tetragonal BaY₂Bi₂O in P4/mmm by HSE06 with spin-orbit coupling -> energy gap E_g from HSE06 with spin-orbit interaction 0.00 eV
Hg4Po3Te in P-43m by HSE06 with spin-orbit coupling -> energy gap E_g from HSE06 with spin-orbit interaction 0.00 eV, E_inv (HSE06, negative for inverted bands) -1.94 eV
rhombohedral Li₂Sn₃S₄ in R-3m by HSE06 with spin-orbit coupling -> energy gap E_g from HSE06 with spin-orbit interaction 0.00 eV
orthorhombic CaFeC₂ in Amm2, spins: c by HSE06 with spin-orbit coupling, spins along c -> energy gap E_g from HSE06 with spin-orbit interaction 0.63 eV, E_inv (HSE06, negative for inverted bands) 1.28 eV
tetragonal Ag₂HgGeTe₄ in P-42c by HSE06 with spin-orbit coupling -> energy gap E_g from HSE06 with spin-orbit interaction 0.00 eV, E_inv (HSE06, negative for inverted bands) -0.10 eV
orthorhombic Na₂Mg₃Pb₂ in Ibam by HSE06 with spin-orbit coupling -> energy gap E_g from HSE06 with spin-orbit interaction 0.00 eV, E_inv (HSE06, negative for inverted bands) -0.58 eV
trigonal Ge₂Sb₄Te₃ in P-3m1 by HSE06 with spin-orbit coupling -> energy gap E_g from HSE06 with spin-orbit interaction 0.00 eV